Calculated properties

| Formula | Space group | Method | Atomic volume [Å3/atom] |
|---|---|---|---|
| NaLi2BiBr6 | R-3 | GGA-PBEsol | 28.8 |
| LaAu2Pb2 | I4/mmm | HSEsol | 25.7 |